| Crystal | Symmetry | Case | Theory | Remark | Result | expt. |
|---|---|---|---|---|---|---|
| Pt2ZrS3Se3 | Cm, #8 | - | r2SCAN+D3(BJ) | - | harmonic average of the effective mass of holes over crystal directions 0.397 mₑ | - |
| potassium yttrium telluride (KYTe2) | P-3m1, #164 | - | DFT (PBEsol) | - | elastic stiffness c13 16.16 GPa; elastic stiffness c33 55.70 GPa; elastic stiffness c44 16.78 GPa; Poisson's ratio from the Hill-averaged bulk and shear moduli 0.257; polycrystalline P-wave velocity 3.400 km s⁻¹; speed of sound (shear waves, polycrystal) 1.944 km s⁻¹ | - |
| Pd3In | Pmmn | - | DFT (PBEsol) | - | density of states within about 0.2 eV of the Fermi energy 0.413 states/eV per atom; Voigt–Reuss–Hill shear modulus 47.26 GPa; isotropic Young's modulus in the Voigt–Reuss–Hill (VRH) scheme 129.9 GPa; Poisson's ratio from the Hill-averaged bulk and shear moduli 0.375; polycrystalline P-wave velocity 4.526 km s⁻¹; speed of sound (shear waves, polycrystal) 2.026 km s⁻¹ | - |
| cesium thallium oxide (CsTlO2) | R-3m, #166 | -1.5% biaxial strain in the (0001) plane | mTASK | - | calculated band gap E_g 2.04 eV | - |
| VRuNiAu intermetallic | Pmmm, #47 | - | DFT (PBEsol) | - | bulk modulus K 246 GPa | - |
| barium lanthanum niobium oxide (Ba2LaNbO6) | I4/m, #87 | +0.8% uniaxial strain along [100] | r2SCAN+rVV10 | - | calculated band gap E_g 3.57 eV | - |
| radium zirconium oxide (RaZrO3) | Pm-3m, #221 | - | r2SCAN meta-GGA | - | one-third of the trace of the high-frequency dielectric tensor 4.558; mean long-wavelength refractive index 2.135; birefringence n_∥ − n_⊥ relative to the optic axis 0.000 | - |
| ordered Zr3In0.5Al0.5 | Pm-3, #200 | - | DFT (PBEsol) | - | density of states within about 0.2 eV of the Fermi energy 1.187 states/eV per atom; Voigt–Reuss–Hill shear modulus 51.79 GPa; isotropic Young's modulus in the Voigt–Reuss–Hill (VRH) scheme 133.5 GPa; elastic stiffness c11 196.2 GPa; elastic stiffness c12 60.11 GPa; elastic stiffness c44 43.11 GPa | - |
| Na2SiP2 | Ibam | - | DFT-LDA | - | calculated band gap E_g 0.72 eV | - |
| Al2Te2S | P1, #1 | - | vdW-DF-cx | - | calculated band gap E_g 1.39 eV | - |
| NbO-type tungsten mononitride | - | - | LAK | - | calculated band gap E_g 0.00 eV | - |
| titanium tantalum niobium carbide (TiTaNbC3) | Imm2, #44 | - | r2SCAN+SOC | - | cell volume per atom 10.8 Å^3/atom | - |
| Ga7As4Sb3 | R3m, #160 | - | MACE-MPA-0 (machine-learned potential) | - | bulk modulus K 50 GPa | - |
| PbGeSi6 | R3m, #160 | - | DFT (PBEsol) | - | cell volume per atom 22.3 Å^3/atom | - |
| BeO | Pm-3n | at 15 GPa | DFT (PBEsol) | - | lowest optical-branch frequency at the BZ center (negative for an imaginary mode) 301.2 cm^-1; average lattice thermal conductivity at 300 K 72.19 W m⁻¹ K⁻¹; average κ_L at 300 K (isotopically pure) 72.38 W m⁻¹ K⁻¹ | BeO (P63mc) at ambient pressure: thermal conductivity 270 W/(m K) (substrate ceramic) |
| YInO3 | Pnma | at 1.5 GPa | r2SCAN meta-GGA | - | unit-cell edge length a 5.801 Å; b-axis length 8.075 Å; c 5.470 Å; density 6.526 g/cm^3; nearest-neighbor distance averaged over all atoms 2.160 Å; min. In–1NN distance 2.127 Å | - |
| yttrium ruthenium aluminum silicide (YRu2AlSi) | I4mm, #107 | - | PBEsol+DMFT | - | largest local d moment surviving at long times in the paramagnet 0.048 μB; largest instantaneous d-shell magnetic moment 1.410 μB; QP mass enhancement 1.083 | - |
| ZnBa2O2ClBr | I4mm, #107 | - | SevenNet-l3i5+D3(BJ) (machine-learned potential) | - | cell volume per atom 21.3 Å^3/atom | - |
| Sc2IrCu intermetallic | Fm-3m, #225 | - | MGGAC | - | density of states within about 0.2 eV of the Fermi energy 0.528 states/eV per atom; mean Fermi velocity ⟨v_F⟩ 5.064 10⁵ m/s | - |
| scheelite-type barium tungsten oxide | - | - | HSE03+SOC | - | calculated band gap E_g 6.02 eV | - |
| AlGa3NSb2As | Pm, #6 | - | HSE06 hybrid DFT | - | calculated band gap E_g 0.00 eV | - |
| cadmium mercury zinc telluride (CdHg2ZnTe4) | I-4, #82 | - | DFT (PBEsol) | - | cell volume per atom 32.6 Å^3/atom | - |
| HfTiAg4Al2 | P-6m2 | on the lattice of HfTiPd4Al2 | HSE06 hybrid DFT | - | calculated band gap E_g 0.00 eV | - |
| ZnSnS2 | C2/m | - | PET-OMat-S (machine-learned potential) | without LO-TO splitting | highest optical phonon frequency at Γ 246 cm^-1 | - |
| Al2B6N5P3 | P3m1, #156 | - | DFT-LDA | doubtful: it includes the strain energy of another functional's geometry | enthalpy of formation -0.71 eV per atom | - |
| AuLuOSe | Cmme, #67 | - | rev-vdW-DF2 | - | harmonic average of the effective mass of holes over crystal directions 0.273 mₑ | - |
| cadmium zinc selenide (CdZn2Se3) | P3m1, #156 | - | r2SCAN meta-GGA | - | cell volume per atom 24.7 Å^3/atom | - |
| NiCu2Al | P4/mmm | - | DFT-LDA | - | density of states within about 0.2 eV of the Fermi energy 0.438 states/eV per atom; mean Fermi velocity ⟨v_F⟩ 5.658 10⁵ m/s | - |
| titanium platinum silicide (TiPtSi) | F-43m, #216 | at 2 GPa | PET-OMAD-S (machine-learned potential) | - | cell volume per atom 16.4 Å^3/atom | - |
| Ca2SeF2 | I4/mmm, #139 | - | DD-PBE0 | - | calculated lowest direct band-gap energy E_dir 4.833 eV | - |
| MgHgTe2 | P3m1 | - | rev-vdW-DF2 | - | cell volume per atom 36.0 Å^3/atom | - |
| Ba3NF3 | P21/m, #11 | - | GLLB-SC | doubtful | harmonic average of the effective mass of holes over crystal directions 3.497 mₑ | - |